With r2SCAN meta-GGA, we obtain for tetragonal HfAgIn2 in P4/mmm an electric field gradient (EFG) V_zz at hafnium nuclei of 20.1 ×10²¹ V/m², a quadrupole asymmetry parameter for hafnium of 0.00, an abs(C_Q) for Hf of 1634 MHz, a highest NQR transition frequency for Hf of 350 MHz, an electric field gradient (EFG) V_zz at silver nuclei of 0.71 ×10²¹ V/m² and a quadrupole asymmetry parameter for silver of 0.00.